Computed values

compound	system	method	remark	result
beta-Si3N4	P incorporated on the Si sublattice adjacent to an O interstitial, charge -1, atom: N with 1 P at 1.69 Å and 2 Si at 1.76 to 1.77 Å, 1.7 Å from the defect	r²SCAN	-	Bader charge of N (ground state) -2.23 e; change in the Bader charge of N (from the perfect crystal) 0.08 e
bare (10-10) face of GaN	N atom (in C4H12NSi; bonded to 2 C and Si, and to Ga of the surface) of reacted SiMe3(NMe2) (split into C4H12NSi (on Ga and N) and CH3 (on Ga)), adsorbed at an areal density of 1.01/nm²	r²SCAN on r²SCAN+rVV10 geometries	other products may be lower	Bader charge of N (ground state) -1.46 e; Bader charge of N (with the core hole, counting its charge) -1.30 e; adsorbate's gain of Bader electrons with the core hole (which overstates the charge transfer) 0.24
bare Ru(0001)	N atom (in C6H18N3Sn; bonded to 2 C and Sn, and to Ru of the surface; one of 2 alike) of reacted Sn(NMe2)4 (split into C6H18N3Sn (on Ru) and C2H6N (on Ru)), coverage 0.99 per nm²	r²SCAN on r²SCAN+rVV10 geometries	other products may be lower	Bader charge of N (ground state) -1.19 e; Bader charge of N (with the core hole, counting its charge) -1.18 e; adsorbate's gain of Bader electrons with the core hole (which overstates the charge transfer) 0.68
pristine CoSi2(111) terminated by a complete Si–Co–Si triple layer	N atom (bonded to 2 C and Ti, and to Si of the surface; one of 3 alike) of intact adsorbed Ti(NMe2)4, adsorbed at an areal density of 0.91/nm²	r²SCAN on r²SCAN+rVV10 geometries	-	Bader charge of N (ground state) -1.49 e; Bader charge of N (with the core hole, counting its charge) -1.33 e; adsorbate's gain of Bader electrons with the core hole (which overstates the charge transfer) 0.58
bare AlN(10-10)	surface N atom (bonded to 3 Al, and to Ru of the adsorbate; level with the adsorbate-free surface's top heavy atom; one of 2 alike) beside intact adsorbed RuCp2, coverage 1.08 per nm²	r²SCAN on r²SCAN+rVV10 geometries	partly dissociated, with a bond stretched by over 18%	Bader charge of N (ground state) -2.17 e; Bader charge of N (with the core hole, counting its charge) -1.67 e
hydroxylated α-Al2O3 (0001) facet with bridge-bonded OH at a surface concentration of 15.3/nm²	N atom (bonded to 2 C and Zr; accepting an H bond from O; one of 3 alike) of intact adsorbed Zr(NMe2)4, adsorbed at an areal density of 0.73/nm²	r²SCAN on r²SCAN+rVV10 geometries	-	Bader charge of N (ground state) -1.28 e; Bader charge of N (with the core hole, counting its charge) -1.21 e; adsorbate's gain of Bader electrons with the core hole (which overstates the charge transfer) 0.11; range of the initial-state N 1s shifts over the like atoms (highest less lowest) 0.29 eV
α-cristobalite SiO2(101) with 4.9 single silanols per nm²	N atom (in C6H18N3Sn; bonded to 2 C and Sn; accepting an H bond from O; one of 2 alike) of the adsorbed product of the step O-H* + Sn(NMe2)4 → O-Sn(NMe2)3* + HNMe2, coverage 0.61 per nm²	r²SCAN on r²SCAN+rVV10 geometries	the product may have lower forms	Bader charge of N (ground state) -1.25 e; Bader charge of N (with the core hole, counting its charge) -1.19 e; adsorbate's gain of Bader electrons with the core hole (which overstates the charge transfer) 0.14
p(2×2) asymmetric-dimer reconstruction of clean Si(100)	N atom (bonded to 2 C and Si, and to Si of the surface; one of 2 alike) of intact adsorbed SiH2(NMe2)2, adsorbed at an areal density of 0.85/nm²	r²SCAN on r²SCAN+rVV10 geometries	partly dissociated, with a bond stretched by over 18%	Bader charge of N (ground state) -1.55 e; Bader charge of N (with the core hole, counting its charge) -1.36 e; adsorbate's gain of Bader electrons with the core hole (which overstates the charge transfer) 0.39; range of the initial-state N 1s shifts over the like atoms (highest less lowest) 0.20 eV
pristine C54 TiSi2(001)	N atom (bonded to 2 C and Hf, and to Ti of the surface; one of 2 alike) of intact adsorbed HfCp(NMe2)3, adsorbed at an areal density of 0.64/nm²	r²SCAN on r²SCAN+rVV10 geometries	the thin slab distorts; the surface is metastable, as it has a lower form; partly dissociated, with a bond stretched by over 18%	Bader charge of N (ground state) -1.30 e; Bader charge of N (with the core hole, counting its charge) -1.21 e; adsorbate's gain of Bader electrons with the core hole (which overstates the charge transfer) 0.56
bare (111)-oriented iridium surface	N atom (in N2; bonded to N) of reacted N2O (split into N2 (on Ir) and O (on Ir)), adsorbed at an areal density of 0.98/nm²	r²SCAN on r²SCAN+rVV10 geometries	other products may be lower	Bader charge of N (ground state) 0.36 e; Bader charge of N (with the core hole, counting its charge) -0.56 e; adsorbate's gain of Bader electrons with the core hole (which overstates the charge transfer) 0.97
hydroxylated m-HfO2(-111) with terminal and bridging OH coverages of 2.3 and 2.3 nm⁻²	N atom (in C9H24HfN3O3; bonded to 2 C and Hf, and to Hf of the surface; one of 2 alike) of the adsorbed product of the step O-Hf(NEtMe)3* + O3 → O-Hf(NEtMe)2(NMeCHMe-OOOH)* (earlier: Hf(NEtMe)4 binds at O-H and loses NEtMe as HNEtMe), adsorbed at an areal density of 0.76/nm²	r²SCAN on r²SCAN+rVV10 geometries	the product may have lower forms	Bader charge of N (ground state) -1.30 e; Bader charge of N (with the core hole, counting its charge) -1.21 e; adsorbate's gain of Bader electrons with the core hole (which overstates the charge transfer) 0.22; range of the initial-state N 1s shifts over the like atoms (highest less lowest) 0.19 eV
bare (100) face of TiN	surface N atom (bonded to 5 Ti, and to B of the adsorbate; 0.1 Å above the adsorbate-free surface's top heavy atom) beside intact adsorbed BF3, adsorbed at an areal density of 0.86/nm²	r²SCAN on r²SCAN+rVV10 geometries	-	Bader charge of N (ground state) -1.99 e; Bader charge of N (with the core hole, counting its charge) -1.60 e
bare (111)-oriented rhodium surface	N atom (bonded to 2 C and Si) of intact adsorbed SiH(NMe2)3, adsorbed at an areal density of 1.01/nm²	r²SCAN on r²SCAN+rVV10 geometries	partly dissociated, with a bond stretched by over 18%; at best metastable, as a reacted form is lower	Bader charge of N (ground state) -1.53 e; Bader charge of N (with the core hole, counting its charge) -1.32 e; adsorbate's gain of Bader electrons with the core hole (which overstates the charge transfer) 0.75
hexagonal La2O3(0001) hydroxylated to 10.0 OH groups/nm²	N atom (in C9H17N2Zr; bonded to 2 C and Zr; accepting an H bond from O; one of 2 alike) of the adsorbed product of the step O-H* + ZrCp(NMe2)3 → O-Zr(C5H5)(NMe2)2* + HNMe2, adsorbed at an areal density of 0.83/nm²	r²SCAN on r²SCAN+rVV10 geometries	one of several forms of this termination; the surface is metastable, as it has a lower form; the product may have lower forms	Bader charge of N (ground state) -1.27 e; range of the initial-state N 1s shifts over the like atoms (highest less lowest) 0.22 eV
cubic BN	C incorporated on the N sublattice adjacent to the N vacancy, charge +2, atom: N with 4 B at 1.47 to 1.64 Å, 2.5 Å from the defect	r²SCAN	-	Bader charge of N (ground state) -2.19 e; change in the Bader charge of N (from the perfect crystal) 0.00 e
clean c-TaN(100) with a distorted structure	surface N atom (bonded to 4 Ta, and to Si of the adsorbate; 0.3 Å above the adsorbate-free surface's top heavy atom) beside intact adsorbed SiMe2(NMe2)2, adsorbed at an areal density of 0.65/nm²	r²SCAN on r²SCAN+rVV10 geometries	the thin slab distorts; the surface is metastable, as it has a lower form; partly dissociated, with a bond stretched by over 18%	Bader charge of N (ground state) -1.84 e; Bader charge of N (with the core hole, counting its charge) -1.53 e
Si0.5Ge0.5(100)-(2×1) with the dangling bond of every dimer atom saturated by one H	N atom (in F2N; bonded to 2 F, and to Ge of the surface) of reacted NF3 (split into F2N (on Ge) and F (on Si)), adsorbed at an areal density of 0.82/nm²	r²SCAN on r²SCAN+rVV10 geometries	one random arrangement of the alloy; other products may be lower; less sure, as electrons probably drifted into a level that the hole pulls down	Bader charge of N (with the core hole, counting its charge) 0.08 e; adsorbate's gain of Bader electrons with the core hole (which overstates the charge transfer) 0.53